DFT results

La3NbO7 (Cmcm), uniaxial strain ε = +2.4% along [010] by HSE06+BSE (remark: doubtful) → lowest direct exciton binding energy 0.751 eV, optical gap (lowest bright exciton) 4.063 eV, refractive index at 589 nm including excitonic effects 2.244
PbCdSTe (R3m), +3% biaxial strain in the (0001) plane by LAK → calculated smallest direct gap 1.061 eV
MgNi2Ga (P4_2/mmc) by r2SCAN+rVV10 → N(E) within ~0.4 eV of E_F 0.515 states/eV per atom
FrTlMnF5 (Pmmm) by DFT (PBEsol) (remark: doubtful) → harmonic average of the effective mass of holes over crystal directions 2.121 m0
Nb7Ni6 (R-3m), uniaxial strain ε = +1% along [1-100] by DFT (PBEsol) → N(E) within ~0.4 eV of E_F 1.025 states/eV per atom, ΔE vs. the undeformed cell 1.021 meV per atom, uniaxial stress σ (positive in tension) 2.623 GPa
MoRu5Si4 (P4/mmm) by DFT (PBEsol) (remark: doubtful) → N(E) within ~0.2 eV of E_F 0.267 states/eV per atom
CsRbH2Cl4 (I422), 1 GPa by DFT (r2SCAN) → electron effective mass 0.44 m0
Co4SiGe (Pmc2_1) by DFT (r2SCAN) (remark: doubtful: it includes the strain energy of another functional's geometry) → ΔH_f -0.18 eV/atom
Ruddlesden-Popper Ca3Ti2O7, under biaxial strain of +1.5% in the (001) plane by DFT (r2SCAN) → average volume per atom 12.2 Å³/atom
Sc6Ru4FeCo (P4/mmm), +1% uniaxial strain along [100] by PBEsol+SOC → N(E) within ~0.4 eV of E_F 0.889 states/eV per atom, largest local magnetic moment (spin contribution) 1.751 Bohr magnetons, highest atom-resolved orbital moment m_L in absolute value 0.082 Bohr magnetons
Sn3SeTe2 (I4/mmm) by AM05 (remark: doubtful: it includes the strain energy of another functional's geometry) → ΔH_f -0.34 eV/atom
NbGe7C8 (P3m1) by OFR2 → power reflection coefficient at 589 nm 30.10 %, index of refraction at 589 nm 3.405, extinction coefficient κ (λ = 589 nm) 0.284, index of refraction at 193 nm 3.022, extinction coefficient κ (λ = 193 nm) 2.787
InGaAl5P7 (R3m), +2% biaxial strain in the (0001) plane, other dimensions held by DFT (r2SCAN) → electron effective mass 0.35 m0
W3Si4 (I4/mmm) by PET-OMAD-S (machine-learned potential) → C44 184.2 GPa, Poisson's ratio (Voigt–Reuss–Hill average) 0.221, isotropic aggregate V_P 6.101 km s⁻¹, polycrystalline transverse sound velocity 3.652 km s⁻¹, Debye temperature from elastic wave velocities 503.0 K
Cs2LiVI6 (P-3m1) by MS0 → magnetization M 0.20 μ_B/atom
Ti2Mo5Co (Pmmm) by HSEsol → calculated energy band gap 0.00 eV
Mn2CoGe (P4/mmm) by hybrid DFT (HSE06) (remark: doubtful: it relaxed to a cell whose proportions differ from the given one's by over 8%) → N(E) within ~0.2 eV of E_F 0.285 states/eV per atom, degree of spin polarisation around E_F -10.47 %, largest local magnetic moment (spin contribution) 4.236 Bohr magnetons
MgAg2GeSe4 (Ama2) by DFT (r2SCAN) → electron effective mass 0.11 m0
NaCl-type yttrium monoselenide, uniaxial strain ε = -0.8% along [001] by M06-SX → N(E) within ~0.2 eV of E_F 0.396 states/eV per atom, mean Fermi velocity ⟨v_F⟩ 10.70 10⁵ m/s, ΔE vs. the undeformed cell 1.108 meV per atom, uniaxial stress σ (positive in tension) -1.664 GPa
SiGe (P4_322) by DFT (r2SCAN) → average volume per atom 21.3 Å³/atom
ZrNbSi4C6 (Pmm2) by DFT (PBEsol) → average volume per atom 11.8 Å³/atom
Pd5ZnBi (P4/mmm) by DFT (r2SCAN) → ΔH_f -0.30 eV/atom
Zr2TiSe3Te3 (P3m1) by r2SCAN+rVV10 → unit-cell parameter a 3.818 angstrom, lattice parameter c 19.43 angstrom, density 5.757 g/cm^3, mean NN distance 2.743 angstrom
SnSe (tin selenide) (I4/mmm), constrained to the PbSe lattice by r2SCAN+rVV10 → median of the energy distribution of optical transitions 2.447 eV
Zn3InAlSe6 (R3), (0001) in-plane biaxial strain of +3%, no out-of-plane cell relaxation by MVS → electron effective mass 0.20 m0
LiCuSO4 (I-4) by MACE-MPA-0 (machine-learned potential) → arithmetic mean of the Voigt and Reuss shear moduli 10.89 GPa, aggregate Young's modulus Y (VRH) 30.28 GPa, C11 53.57 GPa, C12 33.88 GPa, C13 46.69 GPa, C33 71.76 GPa
CdBeSeTe (R3m) by r2SCAN+rVV10 → average volume per atom 25.3 Å³/atom
TcPt3O6 (Cmmm), under biaxial strain of -3% in the (010) plane by rev-vdW-DF2 → average volume per atom 11.3 Å³/atom
CdZn3SeTe3 (Amm2) by DFT (PBEsol) (remark: without LO-TO splitting) → ω_max(Γ) 183 cm⁻¹
LiAl2B6 (P6/mmm) by hybrid DFT (HSE06) → average volume per atom 8.3 Å³/atom
Ti2Al3Ru3 (R-3m) by DFT (PBEsol) → ΔH_f -0.40 eV/atom
Pb4H8N2S2 (C2/c) by r2SCAN+rVV10 → harmonic average of the effective mass of holes over crystal directions 0.572 m0